Simulation summary

adsorbed OH on bare W(110), molecular adsorption, coverage 0.88 nm⁻² by vdW-DF2 => shortest O(adsorbate)-W(surface) bond length 2.18 Å